First-principles data

SrTeO<sub>3</sub> in Pbcn, temperature: 300; r²SCAN; τ<sub>4ph</sub>⁻¹/τ<sub>tot</sub>⁻¹ for heat-carrying modes (r2SCAN-BTE, T = 300 K): 32.0 %; κ-weighted median phonon MFP (r2SCAN, BTE, 300 K): 3.7 nm